First-principles data

Crystal; Symmetry; Functional; Formation energy from the elements [eV/atom]
CsRb3Cl4; P4/mmm; r2SCAN+rVV10; -2.3